Calculated properties

CdZnSn2O6 (R3), Al substituting for Zn, 1 in 4
functional: MACE-MPA-0 (machine-learned potential)
ΔE_sub: -3.04 eV

ordered Ge0.1875Si0.8125 (P1, #1), Al(Si) (site 4 of 13), 1 in 26
functional: GGA-PBEsol
ΔE_sub: 0.78 eV

θ-aluminum(III) oxide (C2/m, #12), Zr(Al) (4-fold site), 1 in 12
functional: GGA-PBE
ΔE_sub: 2.33 eV

CsCl-type SiCo, Pt(Co), 1 in 16
functional: r²SCAN
remark: doubtful: it includes the strain energy of another functional's geometry
ΔE_sub: 1.54 eV